DFT results

Br10 Ce6 Os1 (#2) by r²SCAN+U => net magnetic moment μ 0.00 Bohr magnetons per atom
Hf1 Ni15 (#123) by r²SCAN => net magnetic moment μ 0.58 Bohr magnetons per atom
MgMnRu4Ga2 (P4/mmm) by r²SCAN => net magnetic moment μ 0.00 Bohr magnetons per atom
K1 S3 V2 (#63) by r²SCAN => net magnetic moment μ 0.17 Bohr magnetons per atom